DFT results

a collision-limit estimate on ωB97M(2)//PBE0-D3(BJ) gives the gas-phase reaction HfH → Hf + H (remark: not checked against measurements; spin-orbit coupling is treated only roughly) a log10 of an upper bound on the high-pressure rate constant in s⁻¹ (200 °C) of -11.7, a log10 of an upper bound on the high-pressure rate constant in s⁻¹ (300 °C) of -7.1 and a log10 of an upper bound on the high-pressure rate constant in s⁻¹ (400 °C) of -3.8.